First-principles data

According to DFT-r2SCAN, KCuRuF7 [C2/c] has a cell volume per atom of 14.9 A^3/atom.